We ran DFT (PBE) on W3CrMo2N6 in R3 (remark: doubtful: it includes the strain energy of another functional's geometry) and found that its energy of mixing from WMoN2 and WCrN2 in the R3 structure is 5.144 meV/atom.